When the abstraction reaction TiCl$_{4}$ + H → TiCl$_{3}$ + HCl in the gas phase is calculated with ωB97X-D3(BJ), the Hirshfeld charge of Ti in the first product is 0.49 e, the H-Cl distance (new bond, second product) is 1.28 Å and the second-product Mayer bond order for the newly created H–Cl bond is 0.99. When the gas-phase abstraction TiCpCl3 + CH3 → TiCpCl2 + CH3Cl is calculated with ωB97X-D3(BJ), the Hirshfeld charge of Ti in the first product is 0.36 e, the C-Cl distance (new bond, second product) is 1.77 Å, the second-product Mayer bond order for the newly created C–Cl bond is 0.97 and the charge on the carbon centre in the second product by Hirshfeld partitioning is -0.08 e.